* GaAlPSb (Pmm2), +6.75% shear strain between [010] and [001]: GLLB-SC calculated lowest direct bandgap 0.658 eV
* HfPtSe4 (P2/m, monoclinic), -0.8% equibiaxial strain in (100): PBE+D3(BJ) maximum first-shell Pt–neighbour separation r_max 2.581 Å, (100) out-of-plane strain 0.711 %
* CsInHf2O6 (P4/mmm, tetragonal), at 6 gigapascals: MACE-MPA-0 (machine-learned potential) (remark: without LO-TO splitting) ω_max(Γ) 770 1/cm
* SbI3 (P63, hexagonal): HSE06@PBE calculated band-gap energy 2.25 eV [lab value: SbI3 (R-3): band gap 2.3 eV]
* Ag3Ni (Pm-3m, cubic): DFT-LDA (remark: doubtful) near-Fermi-level density of states (DOS, window half-width ≈ 0.2 eV) 0.480 states/eV per atom
* cubic perovskite GeTiO3, at 3 gigapascals: DFT (PBE) average volume per atom 11.5 Å3/atom
* GaAlN2 (Pmn21, orthorhombic), -1.5% equibiaxial strain in (100): PW91 hole effective mass m_h* harmonically averaged over directions 0.630 m₀
* TaS2, sheet, +1.5% biaxial strain in its plane: DFT (PBEsol) work function Φ 5.12 eV